Computed values

[HSE06 on r2SCAN geometries] a-In-Zn-O (cation ratio In:Zn = 1:2), O atom (bonded to 1 In and 3 Zn; 3.32 Å from the defect) at an O vacancy holding one H (charge +1; as H on metal; the missing O was bonded to 4 In; nearest metals In at 1.9 Å, In at 2.2 Å, In at 2.5 Å, Zn at 2.9 Å and In at 2.9 Å) (remark: such values missed their lab check; a learned potential made the glass): quadrupole coupling C_Q of ¹⁷O = 4.03 MHz
[r2SCAN+rVV10] (2×2)-O_fcc/Ir(111) at θ_O = 0.25, N atom (bonded to 2 C and Si; one of 2 alike) of intact adsorbed SiMe2(NMe2)2, adsorbate coverage of 0.98 per nm²: shortest bond length N-C = 1.40 Å, longest bond length N-C = 1.46 Å, bond length N-Si = 1.75 Å, height above the adsorbate-free surface's top heavy atom = 2.5 Å
[HSE06] monoclinic HfO2 (P21/c), vacancy of O, charge -2, spin 1, on the O site with 4 Hf at a mean 2.20 Å, about C1 symmetry, nucleus: Hf with 7 O at 2.06 to 2.24 Å, 3.42 Å from the atom with the most spin (remark: the ground state is unsure): net spin on the atom (in its Voronoi cell) = 0.021 electrons, net s spin on the atom (in its PAW sphere) = 0.001 electrons, net d spin on the atom (in its PAW sphere) = 0.020 electrons
[r²SCAN] Σ9 (111)/(-1-15)[1-10] asymmetric tilt grain boundary in CsCl-type NiAl: shortest Al-Al distance = 2.62 Å, shortest Al-Ni distance = 2.25 Å, shortest Ni-Ni distance = 2.41 Å
[r2SCAN ΔSCF on HSE06 geometries] a-Al₂O₃-coated a-InGa₃Zn₂O₈, O atom (bonded to 3 Al at 1.74 to 1.99 Å; 2.5 Å from the defect's centre; 5.3 Å into the amorphous Al2O3 from the interface) at an O vacancy (charge +2; 5.2 Å into the amorphous Al2O3 from the interface) in a stack (remark: atoms' shifts narrowly missed their lab check; one small model of the interface; includes this model's interface dipole): core-level O 1s binding-energy shift (relative to the mean line inside the amorphous InGa3Zn2O8 without the defect) = 0.52 eV
[HSE06 ΔSCF on r2SCAN geometries] a-In-Ga-O (cation ratio In:Ga = 1:1), in the absence of defects (remark: such values missed their lab check; a learned potential made the glass): change in the mean binding-energy difference O 1s less In 3d (relative to crystalline In2O3, highest of 4 quenched samples) = 0.07 eV, scatter (1σ) of the change in the mean binding-energy difference O 1s less In 3d (over 4 quenched samples) = 0.03 eV
[r2SCAN ΔSCF] a-In-Ga-O (cation ratio In:Ga = 2:1), O atom (neighbours Ga at 1.92 Å (which has 4 O), Ga at 2.02 Å (4 O), In at 2.32 Å (6 O), In at 2.41 Å (7 O); 2.63 Å from the defect) at an O vacancy holding one H (charge +1; as H on metal; the missing O was bonded to 1 In and 2 Ga; nearest metals Ga at 2.1 Å, Ga at 2.5 Å, In at 3.1 Å, Ga at 3.2 Å and Ga at 3.6 Å) (remark: not checked against measurements; a learned potential made the glass; without the cell's charged background, about 0.2 eV higher per unit of positive charge): core-level O 1s binding-energy shift (relative to its element's mean in the defect-free film) = 0.16 eV
[RPBE//rev-vdW-DF2] elementary step Mo(N(CH₃)₂)4* → Mo(CH₃NCH₂)(N(CH₃)₂)3* + H* on the B-covered Mo(110) surface (24.0 B atoms nm⁻²), 1.75 nm² surface supercell (remark: the search may have missed a lower arrangement of the layer): activation barrier from the adsorbed reactant = 0.94 eV, reverse activation barrier from the separately adsorbed products = 2.05 eV, energy of the transition state relative to the gas-phase reactant = -0.04 eV
[LAK on r2SCAN geometries] 3C-SiC (space group F-43m) doped with 3.0×10²¹ cm⁻³ Ga occupying 6.25% of the Si sites, neutral dopants on a regular lattice, r2SCAN cell of the dopant-free crystal, SOC off (remark: not checked against measurements): Fermi level below the valence band edge = 0.208 eV, Fermi level below the conduction band edge = 2.324 eV
[HSE06 ΔSCF on r2SCAN geometries] α-quartz SiO₂ (P3₂21, no. 154), As_Si-S_O pair, charge +1, atom: As with 3 O at 1.69 to 1.70 Å and 1 S at 2.10 Å, part of the defect (remark: such values missed their lab check): core-level As 3d binding-energy shift (relative to As on Si's site at charge +1) = -0.71 eV
[HSE06 on r2SCAN geometries] a-In–Ga–Zn–O with cation ratio In:Ga:Zn = 3:2:1, O atom (bonded to 3 In and 1 Ga; 2.80 Å from the defect) at an O vacancy holding one H (charge -1; as H on metal; the missing O was bonded to 3 In and 1 Ga; nearest metals Ga at 2.0 Å, In at 2.3 Å, In at 2.3 Å, In at 2.8 Å and Zn at 3.5 Å) (remark: such values missed their lab check; a learned potential made the glass; it may ionize in a larger cell; metals trap two of the electrons, and in HSE06 such forms are almost never as stable as charge +1; includes a lasting rearrangement of the glass): quadrupole coupling C_Q of ¹⁷O = 1.86 MHz
[harmonic transition-state theory on r2SCAN+rVV10//rev-vdW-DF2] the reaction CH3CHCH2* → CH3CHCH* + H* on Al-terminated θ-CuAl2(001) (remark: the same calculation in rev-vdW-DF2 missed its lab check on barriers): log10 of the forward rate constant in s⁻¹ (200 °C) = -1.8, log10 of the forward rate constant in s⁻¹ (300 °C) = 0.8, log10 of the forward rate constant in s⁻¹ (400 °C) = 2.6, log10 of the backward rate constant in s⁻¹ (300 °C, per site at unit coverages) = 1.6, log10 of the reaction probability per collision from the gas (300 °C) = -5.5
[rev-vdW-DF2] an antiparallel bilayer of PtS2 on GaS midway between AbbA BaC and AbbA CbA stacking, sites lettered from the bottom, anions in capitals, strained to a common lattice (remark: not checked against measurements; sensitive to the choice of valence shells): energy relative to AbbA BaC stacking = 12.24 meV per unit cell, interlayer spacing between the facing atomic planes = 3.122 Å
[r²SCAN] silicon-doped Hf₀.₅Zr₀.₅O₂, antipolar orthorhombic phase (Pbca), dopant concentration 6.25% of cation sites, Hf₁₅Zr₁₅Si₂O₆₄ SQS supercell, one configuration, matched to the polar phase's (111) plane at +2% biaxial strain, own lowest-energy orientation (remark: not checked against measurements): shortest edge of the pseudocubic cell = 5.077 Å, middle edge of the pseudocubic cell = 5.113 Å, longest edge of the pseudocubic cell = 5.273 Å
[HSE06 on r2SCAN geometries] amorphous In-Ga-Zn oxide (In:Ga:Zn = 3:1:1), O atom (bonded to 2 In and 1 Ga; 2.78 Å from the defect) at interstitial H (charge +1; as a hydroxyl; nearest metals Zn at 2.4 Å, In at 2.6 Å, Ga at 2.7 Å, In at 3.1 Å and In at 3.1 Å) (remark: such values missed their lab check; a learned potential made the glass): quadrupole coupling C_Q of ¹⁷O = 3.67 MHz
[rev-vdW-DF2] the reaction CH3CH2CH* → CH3CH2C* + H* on N-terminated ε-TaN(10-11) (remark: this method missed its lab check): activation barrier from the adsorbed reactant = 0.36 eV